First-principles data

Hg₂P₂O₇·2H₂O (P1̄) by r2SCAN with HSE06 band edges (remark: only lower bounds) → EC − EF at the n-type dopability limit 0.69 eV
yavapaiite-type BaHf(PO₄)₂ by r2SCAN with HSE06 band edges → EC − EF at the n-type dopability limit 1.75 eV